Calculated properties

monoclinic Li2ZnGeS4 (Pc, monoclinic) was studied in HSE06, where its calculated widest gap near the Fermi level equals 3.920 eV and its calculated gap between filled and empty levels equals 3.920 eV. As measured, Li2ZnGeS4 (Pc) has a band gap of 3.49 eV (β, monoclinic). Within r2SCAN+rVV10, hexagonal CaNb6Sn6 (P6/mmm, hexagonal) is found to have a density of states within about 0.4 eV of the Fermi level of 0.469 states/eV per atom. Within PET-OMat-S (machine-learned potential), ScPdCu2Ni2 (Imm2) is found to have a bulk modulus of 148 GPa. Ti-site vanadium in tetragonal ZrTiPd2Cu2Al2 (P-4m2, tetragonal) (1 in every 4 substituted) was studied in HSE06, where its density of states within about 0.4 eV of the Fermi level equals 0.286 states/eV per atom. cubic Na3TeF (Pm-3m, cubic) was studied in PBEsol (remark: doubtful), where its extinction coefficient at 193 nm equals 2.510. The (10-10) face of hexagonal La3RhIn3Sn2 (P-62m, hexagonal) (19.9 Å thick film) was studied in MGGAC, where its work function equals 3.32 eV. monoclinic Rb2VSe5 (C2, monoclinic) was studied in HSE06 (remark: not the ground state), where its calculated band gap equals 0.99 eV. Ti-site Ta in tetragonal Ti2Rh (I4/mmm, tetragonal) (1 in every 18 substituted) was studied in r2SCAN, where its lattice constant a equals 3.052 Å, its lattice constant c equals 9.842 Å, its mean distance from the doped site to its 14 nearest neighbours equals 2.903 Å and its change in volume per atom equals 0.498 %.